Q: What does DFT (r2SCAN) give for the (100) face of monoclinic iridium phosphide (IrP<sub>2</sub>) (P2<sub>1</sub>/c) (P-terminated, with Ir beneath)?
A: The unoccupied surface-state position below the conduction band edge is 0.41 eV and the directionally averaged tensile surface stress is 0.8 N/m.

Task: estimate the DFT (r2SCAN) result for monoclinic Mg<sub>6</sub>Se<sub>5</sub>S (131) (C2/m) (Mg<sub>6</sub>Se<sub>5</sub>S-terminated, with Mg<sub>6</sub>Se<sub>5</sub>S beneath).
Answer: unoccupied surface-state position below the conduction band edge 0.12 eV and directionally averaged tensile surface stress 1.5 N/m

Q: What does DFT (r2SCAN) give for the (110) surface of Sr3WO6 (C2/m) (ending in half a plane of Sr over O)?
A: The unoccupied surface-state position below the conduction band edge is 0.37 eV and the directionally averaged tensile surface stress is 1.0 N/m.

Q: What does DFT (r2SCAN) give for delafossite CuGaO<sub>2</sub> (01-15) (R-3m) (terminated by a half-occupied layer of Cu, with O beneath)?
A: The unoccupied surface-state position below the conduction band edge is 0.24 eV and the directionally averaged tensile surface stress is 1.3 N/m.

Q: What does DFT (r2SCAN) give for the (010) face of orthorhombic lanthanum lutetium oxide (LaLuO<sub>3</sub>) (Pnma) (terminated by a half-occupied layer of LaO, with O beneath)?
A: The unoccupied surface-state position below the conduction band edge is 1.54 eV and the directionally averaged tensile surface stress is 0.3 N/m.

Task: estimate the r2SCAN+U result for the (111) surface of Fe3F8·2H2O (P-1) (ending in 2 H over O, half a plane of F and F).
Answer: unoccupied surface-state position below the conduction band edge 0.24 eV and directionally averaged tensile surface stress 0.6 N/m

Q: What does r2SCAN+rVV10 give for monoclinic PdH<sub>2</sub>S<sub>4</sub>O<sub>14</sub> (001) (P2<sub>1</sub>/c) (O-terminated, with O and O beneath)?
A: The unoccupied surface-state position below the conduction band edge is 0.50 eV and the directionally averaged tensile surface stress is 0.5 N/m.

Task: estimate the DFT (r2SCAN) result for c-BP (110) (BP-terminated, with BP beneath).
Answer: unoccupied surface-state position below the conduction band edge 0.79 eV and directionally averaged tensile surface stress 0.0 N/m

Q: What does DFT (r2SCAN) give for the (010) face of monoclinic lithium calcium gallium nitride (LiCaGaN<sub>2</sub>) (P2<sub>1</sub>/c) (LiN-terminated, with CaGaN beneath)?
A: The unoccupied surface-state position below the conduction band edge is 0.89 eV and the directionally averaged tensile surface stress is 0.4 N/m.

Q: What does r2SCAN+U give for the (10-1) surface of La2NiMnO6 (P21/c) (ending in O over O and O)?
A: The unoccupied surface-state position below the conduction band edge is 0.48 eV and the directionally averaged tensile surface stress is 1.1 N/m.

Task: estimate the DFT (r2SCAN) result for monoclinic CuTi<sub>2</sub>O<sub>2</sub>(PO<sub>4</sub>)<sub>2</sub> (100) (P2<sub>1</sub>/c) (terminated by a half-occupied layer of Cu, with O beneath).
Answer: unoccupied surface-state position below the conduction band edge 0.33 eV and directionally averaged tensile surface stress 2.4 N/m

Q: What does r2SCAN+U give for Tutton salt Cs<sub>2</sub>Cr(SO<sub>4</sub>)<sub>2</sub>·6H<sub>2</sub>O (10-2) (terminated by 2 H, with O beneath)?
A: The unoccupied surface-state position below the conduction band edge is 0.34 eV and the directionally averaged tensile surface stress is 0.4 N/m.

Q: What does DFT (r2SCAN) give for orthorhombic Mg<sub>3</sub>SeS<sub>2</sub> (010) (Immm) (Mg<sub>3</sub>SeS<sub>2</sub>-terminated, with Mg<sub>3</sub>SeS<sub>2</sub> beneath)?
A: The unoccupied surface-state position below the conduction band edge is 0.20 eV and the directionally averaged tensile surface stress is 1.6 N/m.

Task: estimate the DFT (r2SCAN) result for the (110) surface of c-Zr3N4 (I-43d) (ending in half a plane of Zr over ZrN).
Answer: unoccupied surface-state position below the conduction band edge 0.13 eV and directionally averaged tensile surface stress -2.1 N/m

Task: estimate the r2SCAN+U result for the (10-1) face of monoclinic BiMnO(PO<sub>4</sub>) (P2<sub>1</sub>/c) (O-terminated, with O, O and BiMn beneath).
Answer: unoccupied surface-state position below the conduction band edge 0.39 eV and directionally averaged tensile surface stress 1.1 N/m

Q: What does r2SCAN+U give for the (001) surface of Fe2P2O7 (P-1) (ending in 2 O over Fe)?
A: The unoccupied surface-state position below the conduction band edge is 0.33 eV and the directionally averaged tensile surface stress is 1.7 N/m.

Q: What does DFT (r2SCAN) give for the (001) face of orthorhombic calcium magnesium oxide (Ca<sub>3</sub>MgO<sub>4</sub>) (Pmmm) (terminated by a half-occupied layer of CaO, with Ca beneath)?
A: The unoccupied surface-state position below the conduction band edge is 1.32 eV and the directionally averaged tensile surface stress is 1.5 N/m.

Q: What does DFT (r2SCAN) give for the (100) surface of BaSr2GaO4F (I4/mcm) (ending in Sr over 2 O)?
A: The unoccupied surface-state position below the conduction band edge is 1.09 eV and the directionally averaged tensile surface stress is 0.4 N/m.

Q: What does DFT (r2SCAN) give for monoclinic Mg<sub>2</sub>Te<sub>3</sub>O<sub>8</sub> (100) (C2/c) (terminated by a half-occupied layer of O, with a half-occupied layer of Te, a half-occupied layer of O and O beneath)?
A: The unoccupied surface-state position below the conduction band edge is 0.56 eV and the directionally averaged tensile surface stress is 0.3 N/m.

Q: What does DFT (r2SCAN) give for gamma-CuMoO<sub>4</sub> (010) (O-terminated, with O, Cu, MoO and O beneath)?
A: The unoccupied surface-state position below the conduction band edge is 0.11 eV and the directionally averaged tensile surface stress is 0.3 N/m.

Q: What does DFT (r2SCAN) give for tetragonal AgAl<sub>3</sub>As<sub>2</sub>Se<sub>2</sub> (114) (P-4m2) (AgAl<sub>3</sub>As<sub>2</sub>Se<sub>2</sub>-terminated, with AgAl<sub>3</sub>As<sub>2</sub>Se<sub>2</sub> beneath)?
A: The unoccupied surface-state position below the conduction band edge is 0.29 eV and the directionally averaged tensile surface stress is 0.5 N/m.

Task: estimate the DFT (r2SCAN) result for the (101) face of tetragonal lanthanum iridium oxide (La<sub>2</sub>IrO<sub>5</sub>) (I4/m) (O-terminated, with O and La beneath).
Answer: unoccupied surface-state position below the conduction band edge 0.14 eV and directionally averaged tensile surface stress 0.6 N/m

Task: estimate the DFT (r2SCAN) result for the (10-11) face of rhombohedral barium lutetium oxide (Ba<sub>3</sub>Lu<sub>4</sub>O<sub>9</sub>) (R32) (terminated by 2 O, with Ba beneath).
Answer: unoccupied surface-state position below the conduction band edge 0.52 eV and directionally averaged tensile surface stress 0.9 N/m

Task: estimate the DFT (r2SCAN) result for the (01-12) surface of Ca4PtO6 (R-3c) (ending in half a plane of Ca over O, O, Ca and PtO).
Answer: unoccupied surface-state position below the conduction band edge 1.22 eV and directionally averaged tensile surface stress 1.6 N/m